compound & system & functional & remark & result \\
\hline
low-density a-InGaZnO4 (ρ = 5.24 g/cm³) & Zn atom (bonded to 4 O; to 3 O without the defect; 2.79 Å from the defect) at interstitial H (charge -1; as a hydroxyl; nearest metals Ga at 2.5 Å, In at 2.6 Å, Zn at 2.8 Å, In at 3.0 Å and In at 3.1 Å) & HSE06 on r²SCAN geometries & such values missed their lab check; a learned potential made the glass; metals trap two of the electrons, and in HSE06 such forms are almost never as stable as charge +1 & ⁶⁷Zn quadrupole coupling C_Q (eQV_zz/h) 47.3 MHz \\
amorphous InGaZnO_x (In/Ga/Zn molar ratio 1/4/1) & Zn atom (bonded to 4 O; 3.99 Å from the defect) at interstitial H (charge +1; as a hydroxyl; nearest metals Ga at 2.5 Å, Zn at 2.5 Å, In at 3.0 Å, Ga at 3.4 Å and In at 3.4 Å) & r2SCAN & such values missed their lab check; a learned potential made the glass; the sign means little, as η is near 1 & ⁶⁷Zn quadrupole coupling C_Q (eQV_zz/h) 32.9 MHz; η (EFG) 0.98 \\
amorphous InGaZnO_x (In/Ga/Zn molar ratio 1/3/6) & Zn atom (bonded to 3 O and 1 H; to 4 O without the defect; 2.15 Å from the defect) at an O vacancy holding two H (charge +2; as one H on metal and a hydroxyl; the missing O was bonded to 1 In, 1 Ga and 2 Zn; nearest metals Ga at 1.9 Å, Zn at 2.0 Å, Zn at 2.2 Å, In at 3.1 Å and Ga at 3.5 Å) & r2SCAN & such values missed their lab check; a learned potential made the glass & ⁶⁷Zn quadrupole coupling C_Q (eQV_zz/h) 45.1 MHz; η (EFG) 0.11 \\
amorphous InGaZnO_x (In/Ga/Zn molar ratio 3/1/1) & Zn atom (bonded to 4 O; 3.96 Å from the defect) at interstitial H (charge -1; as H on metal; nearest metals Zn at 1.6 Å, Zn at 1.7 Å, In at 2.6 Å, In at 2.7 Å and In at 3.5 Å) & r2SCAN & such values missed their lab check; a learned potential made the glass; usually not the lowest form at this charge; includes a lasting rearrangement of the glass & ⁶⁷Zn quadrupole coupling C_Q (eQV_zz/h) 14.4 MHz; η (EFG) 0.48 \\
a-InZnO (In:Zn = 1:3) & Zn atom (bonded to 4 O; 2.41 Å from the defect) at interstitial H (charge +1; as a hydroxyl; nearest metals Zn at 2.1 Å, Zn at 2.4 Å, In at 2.6 Å, In at 2.7 Å and Zn at 2.7 Å) & LAK on r²SCAN geometries & such values missed their lab check; a learned potential made the glass; includes a lasting rearrangement of the glass & ⁶⁷Zn quadrupole coupling C_Q (eQV_zz/h) 14.5 MHz \\
a-GaZnO (Ga:Zn = 1:5) & Zn atom (bonded to 4 O; 2.66 Å from the defect) at interstitial H (charge -1; as a hydroxyl; nearest metals Zn at 2.2 Å, Ga at 2.3 Å, Zn at 2.5 Å, Zn at 2.6 Å and Zn at 2.7 Å) & r2SCAN & such values missed their lab check; a learned potential made the glass; metals trap two of the electrons, and in HSE06 such forms are almost never as stable as charge +1; includes a lasting rearrangement of the glass & ⁶⁷Zn quadrupole coupling C_Q (eQV_zz/h) -23.0 MHz; η (EFG) 0.60 \\
amorphous InGaZnO_x (In/Ga/Zn molar ratio 1/2/1) & Zn atom (bonded to 4 O at 1.86 to 2.04 Å), quenched, defect-free, sample ID 4 & r2SCAN & such values missed their lab check; a learned potential made the glass; the sign means little, as η is near 1 & ⁶⁷Zn quadrupole coupling C_Q (eQV_zz/h) 25.5 MHz; η (EFG) 0.91 \\
amorphous InGaZnO_x (In/Ga/Zn molar ratio 4/2/3) & Zn atom (bonded to 4 O; 2.49 Å from the defect) at interstitial H (charge -1; as a hydroxyl; nearest metals Zn at 2.5 Å, Zn at 2.5 Å, In at 2.6 Å, In at 2.9 Å and In at 3.0 Å) & HSE06 on r²SCAN geometries & such values missed their lab check; a learned potential made the glass; it may ionize in a larger cell; metals trap two of the electrons, and in HSE06 such forms are almost never as stable as charge +1 & ⁶⁷Zn quadrupole coupling C_Q (eQV_zz/h) 41.8 MHz \\